- NbTiCN (P3m1): WC near-Fermi-level density of states (DOS, window half-width ≈ 0.2 eV) 0.737 states/eV per atom, average band velocity magnitude at EF 2.466 10⁵ m/s